Simulation summary

When CsCaIrCl6 (P312) is calculated with r2SCAN+rVV10, the V/N is 32 Å^3/atom.
We ran r2SCAN meta-GGA on As2 Au1 (C2/c, monoclinic) and found that its V/N is 22 Å^3/atom.
We ran r2SCAN meta-GGA on Cm3Re2O10 (C2/m, monoclinic) and found that its V/N is 13 Å^3/atom.
We ran r2SCAN meta-GGA on Sc2RuIn3 (P63/mmc) and found that its V/N is 21 Å^3/atom.
When NaLaUS4 (Imma) is calculated with r2SCAN+rVV10, the V/N is 29 Å^3/atom.
We ran r2SCAN meta-GGA on Ga3 La2 Pd1 Pt4 (P-4m2, tetragonal) and found that its V/N is 19 Å^3/atom.
When Na2 S4 Sc1 Y1 (P2/m, monoclinic) is calculated with r2SCAN meta-GGA, the V/N is 21 Å^3/atom.
We ran r2SCAN meta-GGA on Li3 S8 Sc3 Si1 (R-3m, rhombohedral) and found that its V/N is 19 Å^3/atom.
When Ag1 Al3 In4 Sr2 (P-4m2, tetragonal) is calculated with r2SCAN meta-GGA, the V/N is 25 Å^3/atom.
When Sc3Ir2Si4 (Pnma) is calculated with r2SCAN meta-GGA, the V/N is 16 Å^3/atom.
When Ru1 Tc1 Zr2 (Fm-3m, cubic) is calculated with r2SCAN meta-GGA, the V/N is 17 Å^3/atom.
When C12H11Br2HgN3O2 (P-1, triclinic) is calculated with r2SCAN+rVV10, the V/N is 12 Å^3/atom.
We ran r2SCAN meta-GGA on Cu1 Ga2 Rh3 (P-3m1, trigonal) and found that its V/N is 13 Å^3/atom.
When K2CuCr2O8·2H2O (P-1) is calculated with r2SCAN meta-GGA, the V/N is 12 Å^3/atom.
We ran r2SCAN meta-GGA on C3 Nb2 Sc2 (C2/m, monoclinic) and found that its V/N is 14 Å^3/atom.
We ran r2SCAN meta-GGA on Ni2ZnAl (Fm-3m) and found that its V/N is 12 Å^3/atom.
We ran r2SCAN meta-GGA on Pt4 Rh9 Ti11 (Cmmm, orthorhombic) and found that its V/N is 15 Å^3/atom.
We ran r2SCAN meta-GGA on Ag1 Bi1 Cu1 F6 (C2/c, monoclinic) and found that its V/N is 15 Å^3/atom.
When ordered Hf0.75Zr0.25Sb0.5As0.5 (P3m1, trigonal) is calculated with r2SCAN meta-GGA, the V/N is 22 Å^3/atom.
We ran r2SCAN meta-GGA on CoPtP (F-43m) and found that its V/N is 13 Å^3/atom.
We ran r2SCAN meta-GGA on YSc2Mg (I4/mmm) and found that its V/N is 26 Å^3/atom.
We ran r2SCAN meta-GGA on ScPd2AuZn2 (P-3m1) and found that its V/N is 16 Å^3/atom.
When Dy5 O12 V2 (P-1, triclinic) is calculated with r2SCAN+U, the V/N is 13 Å^3/atom.
We ran r2SCAN+rVV10 on Li1 Sb1 Se4 Tl2 (I-4, tetragonal) and found that its V/N is 29 Å^3/atom.